* Cu1 Ir1 La1 Zn1 in R3m: r2SCAN number of 5d electrons per lanthanum atom in filled states 2.3, normalized first moment of the occupied La 5d projected density of states about E<sub>F</sub> -2.56 eV, number of 4f electrons per lanthanum atom in filled states 0.2, normalized first moment of the occupied La 4f projected density of states about E<sub>F</sub> -1.96 eV, number of 5d electrons per iridium atom in filled states 8.3, normalized first moment of the occupied Ir 5d projected density of states about E<sub>F</sub> -2.36 eV